Simulation summary

Compound & Space group & Functional & Minimum first-shell distance around Y [Å] & Longest Y bond length in the first coordination shell [Å] \\
\hline
Na2AcYS4 & P2/m & HSE & 2.765 & 2.803 \\